* hexagonal La2Re2I (space group P6_3/mmc, #194): r2SCAN+rVV10 calculated density 9.05 g/cm^3, formation energy with respect to competing phases -55 meV atom⁻¹, crystal binding energy relative to isolated atoms 5.75 eV atom⁻¹, electronic DOS g(EF) 0.66 per eV per atom
* tetragonal TbZnSbO (space group P4/nmm, #129): r²SCAN calculated density 7.68 g/cm^3, formation energy with respect to competing phases 10 meV atom⁻¹
* trigonal Li5ReO6 (space group P3_112, #151): r²SCAN calculated density 5.14 g/cm^3, formation energy with respect to competing phases -116 meV atom⁻¹, crystal binding energy relative to isolated atoms 4.85 eV atom⁻¹
* LiLaBiSb (space group I4/mmm): r2SCAN+rVV10 calculated density 7.22 g/cm^3, formation energy with respect to competing phases 9 meV atom⁻¹, crystal binding energy relative to isolated atoms 3.80 eV atom⁻¹, electronic DOS g(EF) 0.17 per eV per atom
* cubic LiMgAg2 (space group Fm-3m, #225): r²SCAN calculated density 6.06 g/cm^3, formation energy with respect to competing phases 7 meV atom⁻¹, crystal binding energy relative to isolated atoms 2.44 eV atom⁻¹, electronic DOS g(EF) 0.30 per eV per atom
* TlIn2Br3 (space group Cmcm): optB86b-vdW calculated density 5.76 g/cm^3, formation energy with respect to competing phases 6 meV atom⁻¹
* Ta3O7 (space group I-4m2): r²SCAN calculated density 7.99 g/cm^3, crystal binding energy relative to isolated atoms 7.35 eV atom⁻¹, electronic DOS g(EF) 0.272 per eV per atom
* rhombohedral BaZn(CO3)2 (space group R-3c, #167): r²SCAN calculated density 4.32 g/cm^3, crystal binding energy relative to isolated atoms 5.57 eV atom⁻¹
* La9Sc7O24 (space group P-1): r²SCAN calculated density 5.84 g/cm^3, crystal binding energy relative to isolated atoms 7.07 eV atom⁻¹
* monoclinic KCdGeF7 (space group C2, #5): r²SCAN calculated density 4.29 g/cm^3, formation energy with respect to competing phases 15 meV atom⁻¹, crystal binding energy relative to isolated atoms 3.95 eV atom⁻¹
* cubic Sm3GeC (space group Pm-3m, #221): r²SCAN calculated density 7.37 g/cm^3, electronic DOS g(EF) 0.375 per eV per atom
* MgHg2 (space group P6222): r²SCAN calculated density 10.73 g/cm^3, formation energy with respect to competing phases 20 meV atom⁻¹, crystal binding energy relative to isolated atoms 1.01 eV atom⁻¹, electronic DOS g(EF) 0.33 per eV per atom
* hexagonal CaTl2 (space group P6_3/mmc, #194): r2SCAN+rVV10 calculated density 8.81 g/cm^3, formation energy with respect to competing phases 1 meV atom⁻¹, crystal binding energy relative to isolated atoms 2.69 eV atom⁻¹, electronic DOS g(EF) 0.21 per eV per atom
* RbAu(IO3)4 (space group P1): r²SCAN calculated density 5.28 g/cm^3, formation energy with respect to competing phases -6 meV atom⁻¹, crystal binding energy relative to isolated atoms 2.86 eV atom⁻¹
* rhombohedral Mg2Pd5CdPb2 (space group R3m, #160): r²SCAN calculated density 10.45 g/cm^3, formation energy with respect to competing phases 41 meV atom⁻¹, crystal binding energy relative to isolated atoms 3.52 eV atom⁻¹, electronic DOS g(EF) 0.36 per eV per atom
* tetragonal Zn2HfO(PO4)2 (space group I4cm, #108): r²SCAN calculated density 4.67 g/cm^3, formation energy with respect to competing phases 101 meV atom⁻¹, crystal binding energy relative to isolated atoms 5.43 eV atom⁻¹